Calculated properties

At the MACE-MPA-0 (machine-learned potential) level, SrCuGa (P4/nmm) shows a volume of 24.6 Å³ per atom.

At the DFT-PBEsol level, W4RhAl5 (P4/m) shows a volume of 14.7 Å³ per atom.